1. CaRhPdP$_2$ in I-4m2: r²SCAN width of the hyperbolic region 0.00 eV, mean interband ε″ (800–2500 nm) 22
2. Sr$_2$Rh$_4$AuSn$_3$ in P-4m2: r²SCAN width of the hyperbolic region 0.00 eV, mean interband ε″ (800–2500 nm) 39
3. CaCu3Al2 in P6/mmm: r²SCAN width of the hyperbolic region 0.00 eV, mean interband ε″ (800–2500 nm) 31
4. CuPd$_2$Se$_2$ in Ibam: r²SCAN width of the hyperbolic region 0.00 eV, mean interband ε″ (800–2500 nm) 39
5. CaCu$_5$In$_7$ in Imm2: r²SCAN width of the hyperbolic region 0.00 eV, mean interband ε″ (800–2500 nm) 59
6. Y6Pt5Au in Cmmm: r²SCAN width of the hyperbolic region 0.00 eV, mean interband ε″ (800–2500 nm) 6.1
7. Ca$_4$RhIr in C2/c: r²SCAN width of the hyperbolic region 0.00 eV, mean interband ε″ (800–2500 nm) 26
8. Sr2MgPt4Sn3 in P-4m2: r²SCAN width of the hyperbolic region 0.00 eV, mean interband ε″ (800–2500 nm) 34